First-principles data

Si nitride Si-N scission by HF (Si(NHSiH3)2(NH2)-NH2 cluster, aqueous phase), plus 3 explicit H2O, etchant conc. 1 M, proceeding associatively by PBE0-D3(BJ)/SMD//B3LYP-D4 (remark: this method missed its lab check) -> complexation free energy at 25 °C (reactant complex minus separated reactants) -7.7 kJ mol⁻¹, ΔG‡(TS1) vs. separated reactants (Si–F formation, 25 °C) 18.2 kJ mol⁻¹, Gibbs free energy of the first intermediate (adduct) relative to the separated reactants at 25 °C -43.9 kJ mol⁻¹, Gibbs free energy change from the separated reactants to the second intermediate, an adduct, at 25 °C -43.2 kJ mol⁻¹, ΔG‡(TS2) with respect to the separated reactants for Si–N bond scission at 25 °C -19.7 kJ mol⁻¹, Gibbs energy ΔG of the post-reactive complex relative to the reactants at infinite separation (25 °C) -84.9 kJ mol⁻¹
β-Ga2O3 in C2/m, Hg on Ga's site, in its lowest form at each charge by r2SCAN (remark: not checked against measurements) -> algebraically smallest eigenvalue of P_ij, the elastic dipole tensor, in the -1 charge state with E_F at the valence-band edge (positive if the crystal expands) 13.6 eV, elastic dipole P_mid (intermediate eigenvalue, positive for outward expansion of the crystal), charge -1, E_F = VBM 15.0 eV, highest elastic dipole principal value for the defect with charge -1, Fermi level at the top of the valence band (expansion positive) 18.8 eV